First-principles data

N12 gives CuSn₄ (101) (P4/nbm, tetragonal) (4.3-Å-thick slab) a density of states N(E) averaged over approximately EF ± 0.2 eV of 0.453 states/eV per atom.
HSE06 predicts that a sheet of MoSeTe (Imm2) (1 layer) has a calculated minimum direct band gap of 1.617 eV.
r2SCAN gives a substitutional Al impurity at the Zn site (Al_Zn) (6-fold site) in Zn₂VO₄ (Imma, orthorhombic) (1 out of 8) an a of 5.910 Å, a length of lattice vector b of 5.909 Å, a c-axis length of 8.337 Å, a mean distance between the dopant and its 6 nearest neighbours of 1.913 Å and a ΔV_atom/V_atom of -1.520 %.
BEEF-vdW predicts that Ti₃Se (100) (I-4, tetragonal) (10.1-Å-thick slab) has a work function of 3.52 eV.
PBEsol predicts that In substituting for Ag in Co4AgAl5 (P4/mmm) (1 in 4) has an a of 2.807 Å, a c-axis length of 15.75 Å, a mean distance between the dopant and its 12 nearest neighbours of 2.904 Å and a ΔV_atom/V_atom of 1.796 %.
r2SCAN+D3(BJ)-ATM gives a substitutional In impurity at the Mg site (In_Mg) in MgCdZn₄O₆ (Pm, monoclinic) (1 out of 4) a substitution energy of 2.97 eV.
PBEsol predicts that Pt substituting for Ir (9-fold site) in Ir5Sn7 (I4mm) (1 in 15) has a substitution energy of -0.38 eV.
r2SCAN gives a substitutional Zr impurity at the Y site (Zr_Y) (6-fold site) in Y₇RuI₁₂ (R-3, rhombohedral) (1 out of 14) an a of 15.64 Å, a c-axis length of 10.57 Å, a mean distance between the dopant and its 6 nearest neighbours of 3.038 Å and a ΔV_atom/V_atom of -2.542 %.